Simulation summary

compound  symmetry  system  functional  remark  result
calcium lanthanum chromium oxide (CaLa2CrO6)  R-3, #148  -  EV93  -  density of states within about 0.2 eV of the Fermi level 0.601 states/eV per atom; spin polarisation near the Fermi level 100 %; largest spin moment on one atom 1.969 μB
zirconium ruthenium germanide (Zr2RuGe)  P21/m, #11  -  r2SCAN  without LO-TO splitting  highest zone-center phonon frequency 232 cm⁻¹
Al2Ga2NSb3  R3m, #160  -  PET-OMat-S (machine-learned potential)  -  lowest optical phonon at the zone centre (negative if imaginary) -65.61 cm⁻¹
cadmium aluminum nitride (CdAl3N)  Pm-3m, #221  with the lattice vectors of CdSc3N  r2SCAN  -  calculated band gap 0.00 eV
strontium sulfide (SrS3)  Aea2, #41  -  GLLB-SC  -  calculated band gap 2.34 eV
Sr2Fe2OS2Cl2  I4/mmm  +1% uniaxial strain along [001]  HSE06  doubtful  calculated band gap 1.88 eV
KNaSn2Cl6  R3  -  AM05  doubtful: it includes the strain energy of another functional's geometry  formation energy -1.34 eV per atom
BiBrCaS2  C2/m, #12  +3% isotropic strain within the (010) plane  RS-DDH+SOC  -  calculated band gap 2.65 eV
intermetallic RuCo2Ni2  R-3m, #166  +0.8% isotropic strain within the (0001) plane  HISS  doubtful  energy relative to the unstrained cell 1.405 meV/atom; mean in-plane stress, positive in tension 2.180 GPa
barium arsenide (BaAs)  P-6m2, #187  -  PBEsol  -  bulk modulus 35 GPa
F6Li2Si  P-31m, #162  -  optB86b-vdW  doubtful  hole mass (harmonic mean over directions) 6.640 m_e
platinum cadmium boride (Pt2CdB)  P-3m1, #164  -  mBEEF  doubtful: it relaxed to a cell whose proportions differ from the given one's by over 8%  volume 14.7 Å³ per atom
intermetallic YNi3Cu2  P6/mmm, #191  -0.75% isotropic strain within the (0001) plane  HSE06  -  calculated band gap 0.00 eV
Zn4S3Te  P3m1  -  PET-OMAD-S (machine-learned potential)  -  bulk modulus 67 GPa
lanthanum palladium copper germanide (La2PdCuGe2)  P-6m2, #187  with the lattice vectors of La2NiCuGe2  SOGGA  -  density of states within about 0.2 eV of the Fermi level 0.470 states/eV per atom
Ge2Pt3SnTi3  I-4m2, #119  -  PET-OMAD-S (machine-learned potential)  without LO-TO splitting  highest zone-center phonon frequency 276 cm⁻¹